Computed values

Formula & Space group & Method & Shear modulus μ [GPa] & Elastic modulus [GPa] \\
\hline
Ba$_{3}$Cr$_{2}$O$_{8}$ & #15 & r2SCAN+U & 34 & 90 \\
Rb$_{2}$FeTiO$_{4}$ & #82 & r2SCAN+U & 24 & 64 \\
YAg$_{3}$In$_{2}$ & #164 & r2SCAN meta-GGA & 21 & 57 \\
CuAuSiTe3 & Cc & r2SCAN meta-GGA & 24 & 62 \\
FeCrO$_{3}$ & #155 & r2SCAN+U & 105 & 272 \\
LiMg$_{6}$B$_{2}$ & #156 & DFT (PBEsol) & 30 & 75 \\
BNH & #63 & r2SCAN+rVV10 & 28 & 70 \\
TlEu$_{6}$Ag$_{3}$Te$_{14}$ & #193 & r2SCAN+rVV10 & 19 & 50 \\
Zr$_{4}$AsN$_{4}$Br$_{2}$ & #166 & r2SCAN+rVV10 & 30 & 80 \\
LaAlN$_{2}$ & #19 & DFT (PBEsol) & 57 & 149 \\
trirutile Ta$_{2}$VO$_{6}$ & - & r2SCAN meta-GGA & 95 & 247 \\
Ba$_{3}$Bi$_{4}$O$_{12}$ & #25 & r2SCAN meta-GGA & 66 & 167 \\
Mn7RuO16 & Cmmm & r2SCAN+U & 120 & 308 \\
Ta$_{2}$VB$_{3}$O$_{12}$ & #141 & r2SCAN meta-GGA & 165 & 415 \\
Li4Ba3As4 & Immm & r2SCAN meta-GGA & 27 & 66 \\
Pd$_{2}$Cu$_{3}$ & #12 & r2SCAN meta-GGA & 49 & 134 \\
Mn$_{2}$TiSi & #225 & r2SCAN meta-GGA & 105 & 272 \\
Sc$_{4}$As$_{3}$Te & #194 & r2SCAN meta-GGA & 57 & 140 \\
BaWSiN$_{4}$ & #173 & r2SCAN meta-GGA & 49 & 123 \\
Ca4NdO5 & C2/m & r2SCAN meta-GGA & 79 & 195 \\
YCo$_{3}$O$_{6}$ & #62 & r2SCAN meta-GGA & 116 & 296 \\
Nd7Ru8O24 & Pm & r2SCAN meta-GGA & 58 & 159 \\
CrTiO2N & Cc & r2SCAN meta-GGA & 111 & 286 \\
Cu$_{3}$Si & #59 & r2SCAN meta-GGA & 66.2 & 175 \\
SnTe3 & P4/mmm & r2SCAN+rVV10 & 14 & 38 \\
Pt$_{4}$Ge$_{3}$Sb$_{2}$Te$_{3}$ & #2 & r2SCAN+rVV10 & 66 & 168 \\
Co$_{4}$Cr$_{2}$O$_{9}$ & #165 & r2SCAN meta-GGA & 146 & 367 \\
SnNbO$_{4}$ & #8 & r2SCAN+rVV10 & 62 & 164 \\
ZrCoSn & P-62m & r2SCAN meta-GGA & 78 & 197 \\
Y$_{4}$Sb$_{3}$Te$_{5}$ & #115 & r2SCAN+rVV10 & 37 & 94 \\
Na2LaTcO6 & P21 & r2SCAN meta-GGA & 35 & 92 \\
WMo$_{2}$O$_{6}$ & #150 & r2SCAN+U & 83 & 218 \\